Computed values

- Pr2Tl (Pmmn, No. 59): r²SCAN net non-4f spin moment including spin–orbit interaction 0.94 μB per formula unit